the gas-phase dissociative ionization e⁻ + Pt(CO)2(NCMe) → Pt(CO)2 + MeCN⁺ + 2 e⁻, NCMe: acetonitrile by ωB97M-V//ωB97X-D3(BJ) (remark: not checked against measurements) -> thermodynamic threshold energy at 0 K 12.23 eV